[hybrid DFT (HSE06)] tetragonal thallium fluoride (TlF) (I41/amd): computed lowest direct bandgap = 4.29 eV